DFT results

Task: estimate the PBEsol+DMFT result for monoclinic V$_{2}$CdS$_{6}$ (C2/m) (cell parameters taken from MnV$_{2}$S$_{6}$).
Answer: highest long-lived on-site d-electron moment in the paramagnetic (PM) phase 0.215 μ_B, largest instantaneous d-electron local moment 1.796 μ_B and quasi-particle mass in units of the bare band mass 1.197

Task: estimate the LDA result for monoclinic PtHfCa$_{4}$O$_{8}$ (P2/m) (-3% (010) biaxial strain).
Answer: calculated minimum vertical band gap 1.095 eV

Q: What does HSE06 give for rhombohedral ZnSrSSe (R3m)?
A: The V/N is 22.9 Å3/atom.

Task: estimate the r2SCAN result for tetragonal InMnSrP (P4/nmm).
Answer: total magnetic moment per atom 1.10 μB per atom